Simulation summary

[r2SCAN ΔSCF] diamond-cubic germanium, P_Ge-Oᵢ pair, at the measured lattice, charge +1, atom: Ge with 1 O at 1.84 Å and 3 Ge at 2.42 to 2.43 Å, 1.8 Å from the defect (remark: such values missed their lab check; one k-point can split like atoms by about 0.3 eV): initial-state component of the germanium 2p XPS chemical shift, referenced to the defect-free host = 0.52 eV, final-state term of the Ge 2p CLS (referenced to the defect-free bulk) = 0.24 eV